First-principles data

Kwant, on bands from HSE06 with spin-orbit coupling gives BeInGaSnAs₄ (I4̄) a J_peak (forward tunnelling) of 3.6 log₁₀ of A/cm², an area-specific tunnel resistance at V = 0 of -5.1 log₁₀ of Ω cm² and a J_tunnel at 0.3 V reverse bias of 5.1 log₁₀ of A/cm².
Kwant, on bands from HSE06 with spin-orbit coupling gives Ag3CuZnBeSi2Se7S (P1) a J_peak (forward tunnelling) of 1.4 log₁₀ of A/cm², an area-specific tunnel resistance at V = 0 of -3 log₁₀ of Ω cm² and a J_tunnel at 0.3 V reverse bias of 3.1 log₁₀ of A/cm².